First-principles data

Task: estimate the PET-OMAD-S (machine-learned potential) result for a (101) slab of MgZr5Zn4 in P4/mmm (13.0 Å slab).
Answer: surface energy γ 1.69 J/m^2

Task: estimate the MACE-MPA-0 (machine-learned potential) result for the (010) surface of BaCaO2 in Pnma (3.7 Å film).
Answer: surface energy γ 0.43 J/m^2

Q: What does AM05 give for a (11-20) slab of MgCd3S2Se2 in R3m (10.5 Å slab) (remark: doubtful: it includes the strain energy of another functional's geometry)?
A: The surface energy γ is 0.40 J/m^2.

Task: estimate the r2SCAN result for a (100) slab of In5PAs2Sb2 in I-4m2 (8.8 Å slab).
Answer: surface energy γ 0.50 J/m^2